DFT results

## GeS, atomically thin sheet, both in-plane lattice constants changed by -1.2%
revPBE results
ionization energy: 5.1 eV

## Cs2SnCdI6 (P4/m), +1.5% biaxial strain in the (100) plane
SevenNet-0 (machine-learned potential) results
volume: 47 Å³ per atom

## Sn3Si (P-4m2), +1.6% axial strain in the [110] direction
DFT-r2SCAN results
lattice constant a: 4.462 Å
lattice constant c: 6.286 Å
density: 5.098 g/cm³
mean distance to the nearest neighbour: 2.694 Å
shortest distance from Si to its first shell of neighbours: 2.656 Å
longest distance from Si to its first shell of neighbours: 2.656 Å

## Ge3Si3N8 (C2), (001) biaxial strain, ε = -0.8%
DFT-PBEsol results
lattice constant a: 9.294 Å
lattice constant b: 6.588 Å
lattice constant c: 6.567 Å
density: 4.761 g/cm³
mean distance to the nearest neighbour: 1.758 Å
shortest distance from N to its first shell of neighbours: 1.728 Å

## Ti2LaNaO6 (Amm2), (010) biaxial strain, ε = +2.4%
SevenNet-0+D3(BJ) (machine-learned potential) results
volume: 12 Å³ per atom

## δ-MoN (P6_3mc), +1% axial strain in the [0001] direction
DFT-PBE results
lattice constant a: 5.728 Å
lattice constant c: 5.729 Å
density: 8.973 g/cm³
mean distance to the nearest neighbour: 2.154 Å
shortest distance from Mo to its first shell of neighbours: 2.138 Å
longest distance from Mo to its first shell of neighbours: 2.238 Å
expt.: unstrained MoN (hexagonal): density 9.18 g/cm³ (theoretical density); unstrained MoN (hexagonal, P63mc): a = 5.725, c = 5.608 Å (superstructure cell with doubled axes)

## La2TiVO6 (Fm-3m)
DFT-PBEsol results
remark: doubtful
formation energy: -3.2 eV per atom

## AlGaIn2O6 (Cm)
r2SCAN+rVV10 results
remark: doubtful: it includes the strain energy of another functional's geometry
formation energy: -2.2 eV per atom